* cobalt (#194), oxygen at an interstitial site, ferromagnetic phase, O at its ground-state site, 6 Co in its first shell: RPBE shortest oxygen-cobalt distance 1.93 Å, separation of the oxygen atom from the closest ideal O-neighboring cobalt lattice site 1.77 Å